First-principles data

rSCAN run on AsSeCl [P3m1, trigonal] finished: directionally averaged hole effective mass (harmonic mean) = 0.847 mₑ
rVV10 run on SnGeSe4 [C2/c], sheet, 1 layer (remark: doubtful: the gap is so narrow that the bands may be inverted) finished: directionally averaged hole effective mass (harmonic mean) = 0.337 mₑ
PBEsol run on BaSrGa2F10 [C2] (remark: doubtful) finished: directionally averaged hole effective mass (harmonic mean) = 8.817 mₑ
TASK run on ZrPt2S2Se4 [Cm] finished: directionally averaged hole effective mass (harmonic mean) = 1.251 mₑ
PBEsol run on Ba4GeBr4 [C2/m, monoclinic] (remark: doubtful: the gap is so narrow that the bands may be inverted) finished: directionally averaged hole effective mass (harmonic mean) = 0.688 mₑ
LDA+SOC run on BSe [P-3m1], sheet, 3 layers finished: directionally averaged hole effective mass (harmonic mean) = 3.696 mₑ
mTASK run on Hf2SnN4 [Cmcm, orthorhombic] finished: directionally averaged hole effective mass (harmonic mean) = 0.468 mₑ
PBEsol run on Sr2SnTiO6 [Fm-3m] (remark: doubtful) finished: directionally averaged hole effective mass (harmonic mean) = 1.074 mₑ